DFT results

compound & symmetry & case & functional & remark & E_surf [J m-2] \\
\hline
Ir2Ti2Mg(100) surface & P4/mbm, no. 127 & 11.1 Å thick film & r2SCAN & - & 2.28 \\
AlNbZrC(11-20) surface & P-3m1, no. 164 & 8.0 Å thick film & MACE-MPA-0 (machine-learned potential) & - & 2.11 \\
GaInTe3(010) surface & Cc, no. 9 & 6.4 Å thick film & SCAN+rVV10 & doubtful: it includes the strain energy of another functional's geometry & 0.34 \\
Hf3Sb(100) surface & I-4, no. 82 & 11.1 Å thick film & TM & doubtful: it includes the strain energy of another functional's geometry & 2.02 \\
HfGeO4 & P21212 & (001) surface, 11.0 Å film & HSE06 & doubtful: the cell's symmetry or starting geometry may have kept it from a lower structure & 2.93 \\
Ni8Co4Mn(100) surface & C2/m, no. 12 & 11.7 Å thick film & PET-OMat-S (machine-learned potential) & - & 2.59 \\
NiYGe2(100) surface & Cmcm, no. 63 & 6.1 Å thick film & r2SCAN & - & 1.40 \\
KTlI2 & R-3m & (11-20) surface, 9.8 Å film & LDA & - & 0.22 \\